Ge₅SiN₈ (I4̄), neutral N vacancy (next to 3 Ge), 28-atom cell, μi = μi(pure element) / PET-OMat-S (machine-learned potential) / defect formation enthalpy ΔHf: 2.14 eV